DFT (r2SCAN) run on CaZn6Zr2 (space group No. 191), neutral V_Zr defect, 27-atom supercell, elemental reference states (remark: doubtful: the cell's symmetry or starting geometry may have kept it from a lower structure) finished: formation enthalpy = 3.03 eV
optPBE-vdW run on Cr5KSe8 (space group No. 12), neutral Se_i defect, 28 atoms per supercell finished: total magnetic moment per cell = 30 μB, largest atomic spin magnetic moment = 3.024 μB
AM05 run on (010)-oriented Al4HfNi2Y surface (space group No. 38), 10.1 Å slab (remark: doubtful: it includes the strain energy of another functional's geometry) finished: E_surf = 2.06 J/m²
HSE12 run on ordered In0.25Ga0.75Se (space group No. 25) finished: calculated widest DOS gap near the Fermi level EF = 1.918 eV, calculated occupied-unoccupied gap = 1.918 eV
MVS run on YAuSi (space group P63mc), (11-20) surface, 10.6 Å film finished: work function Φ = 4.07 eV
DFT (PBEsol) run on CaZr4Zn5 (space group P4/mmm) finished: calculated energy gap = 0.00 eV
DFT (r2SCAN) run on PtPd5Ag4 (space group P4/mmm), Ni substituting for Pd (site 1 of 3), 1 in 20 finished: ΔE_sub = 0.73 eV
DFT (PBEsol) run on (10-10)-oriented InPdTi surface (space group No. 189), 11.0 Å slab finished: work function Φ = 4.44 eV